Calculated properties

According to MS-B86bl, Ca<sub>5</sub>Au<sub>4</sub>In [P4/mmm, no. 123] (remark: doubtful: it includes the strain energy of another functional's geometry) has a formation enthalpy of -0.68 eV atom⁻¹.
At the LDA level, ZrGe<sub>2</sub> [P6<sub>2</sub>22, no. 180] (remark: doubtful: it includes the strain energy of another functional's geometry) shows a formation enthalpy of -0.61 eV atom⁻¹.
At the MACE-MPA-0 (machine-learned potential) level, Pt<sub>4</sub>Pd<sub>4</sub>Ga [I4/mmm, no. 139] shows a formation enthalpy of -0.24 eV atom⁻¹.
According to vdW-DF-cx, Ga<sub>3</sub>B<sub>3</sub>N<sub>4</sub>As<sub>2</sub> [Amm2, no. 38] (remark: doubtful: it includes the strain energy of another functional's geometry) has a formation enthalpy of 0.04 eV atom⁻¹.
At the LDA level, Nb<sub>4</sub>ZnC<sub>2</sub>As [P-6m2, no. 187] (remark: doubtful: it includes the strain energy of another functional's geometry) shows a formation enthalpy of -0.58 eV atom⁻¹.
According to r²SCAN+rVV10, HfSnPt2Se8 [P2/m] has a formation enthalpy of -0.68 eV atom⁻¹.
At the SCAN level, NiPd3InBi [P3m1] (remark: doubtful: it includes the strain energy of another functional's geometry) shows a formation enthalpy of -0.15 eV atom⁻¹.
At the HSE06 level, Hf<sub>2</sub>V<sub>7</sub>C<sub>6</sub> [P1, no. 1] (remark: doubtful: it includes the strain energy of another functional's geometry) shows a formation enthalpy of -0.63 eV atom⁻¹.
According to MS0, Ag<sub>7</sub>Sn<sub>2</sub> [P-3m1, no. 164] (remark: doubtful: it includes the strain energy of another functional's geometry) has a formation enthalpy of -0.02 eV atom⁻¹.
At the PET-OMat-S (machine-learned potential) level, Ca5Ga2P4 [Cmce] shows a formation enthalpy of -0.86 eV atom⁻¹.
At the r2SCAN level, Hf<sub>2</sub>Ge<sub>2</sub>TiO<sub>10</sub> [R3m, no. 160] shows a formation enthalpy of -2.57 eV atom⁻¹.
According to PBEsol, RbNbBr3 [P63/mmc] has a formation enthalpy of -1.22 eV atom⁻¹.
According to r2SCAN, ordered Zr<sub>0.5</sub>Ti<sub>0.5</sub>Co [P4<sub>2</sub>/mmc, no. 131] has a formation enthalpy of -0.35 eV atom⁻¹.
At the PBEsol level, IrNi<sub>3</sub>Cu<sub>3</sub>Al [R3m, no. 160] shows a formation enthalpy of -0.06 eV atom⁻¹.
At the SCAN+rVV10 level, ordered Hf<sub>0.8</sub>Zr<sub>0.2</sub>S<sub>1.6</sub>Te<sub>0.4</sub> [C2/m, no. 12] (remark: doubtful: it includes the strain energy of another functional's geometry) shows a formation enthalpy of -1.62 eV atom⁻¹.
According to MACE-MPA-0 (machine-learned potential), ReMoPSb<sub>3</sub> [Cm, no. 8] has a formation enthalpy of 0.04 eV atom⁻¹.
At the MACE-MPA-0 (machine-learned potential) level, Hf2Zr4FeSn2 [Amm2] (remark: doubtful: it relaxed to a cell whose proportions differ from the given one's by over 8%) shows a formation enthalpy of -0.38 eV atom⁻¹.
At the PBEsol level, TiMo<sub>3</sub> [Immm, no. 71] shows a formation enthalpy of -0.14 eV atom⁻¹.
At the MACE-MPA-0 (machine-learned potential) level, Cd3Sn2Se2Te3 [C2/m] shows a formation enthalpy of -0.37 eV atom⁻¹.
According to GAM, AgCdHgS4Si [I-4] has a formation enthalpy of -0.26 eV atom⁻¹.
At the r²SCAN+rVV10 level, LaTiNi [Pnma] shows a formation enthalpy of -0.13 eV atom⁻¹.
According to optPBE-vdW, ordered Ge<sub>0.8</sub>Sn<sub>0.2</sub>Se<sub>0.4</sub>Te<sub>0.6</sub> [R-3m, no. 166] has a formation enthalpy of -0.18 eV atom⁻¹.
At the r2SCAN level, Ti<sub>2</sub>Rh [I4/mmm, no. 139] shows a formation enthalpy of -0.68 eV atom⁻¹.
According to N12, LaGe<sub>4</sub>C<sub>4</sub> [P-6m2, no. 187] has a formation enthalpy of 0.72 eV atom⁻¹.
At the RPA@r²SCAN level, ordered Ga<sub>0.25</sub>Sc<sub>0.25</sub>Al<sub>0.5</sub>N [I-4m2, no. 119] shows a formation enthalpy of -1.19 eV atom⁻¹.
According to HSE06, HfTiCu [P4/nmm] (remark: doubtful: it includes the strain energy of another functional's geometry) has a formation enthalpy of -0.10 eV atom⁻¹.
According to WC, Co<sub>3</sub>Pd [P-6m2, no. 187] has a formation enthalpy of 0.08 eV atom⁻¹.
According to r2SCAN, ScYSe<sub>3</sub> [P2<sub>1</sub>/m, no. 11] has a formation enthalpy of -2.04 eV atom⁻¹.
According to MACE-MPA-0 (machine-learned potential), Cu<sub>2</sub>CdSiSe<sub>4</sub> [Ama2, no. 40] has a formation enthalpy of -0.28 eV atom⁻¹.
As measured, KHgBr3 (phase not stated) has a formation enthalpy of -550.2 kJ/mol, or -1.1405 eV/atom. According to PET-OMAD-S (machine-learned potential), KHgBr<sub>3</sub> [Pm-3m, no. 221] has a formation enthalpy of -1.04 eV atom⁻¹.
At the HSE06 level, KGaS<sub>2</sub> [I-42d, no. 122] shows a formation enthalpy of -1.11 eV atom⁻¹.
According to r2SCAN, TaRu<sub>2</sub>Co [Pmm2, no. 25] has a formation enthalpy of -0.15 eV atom⁻¹.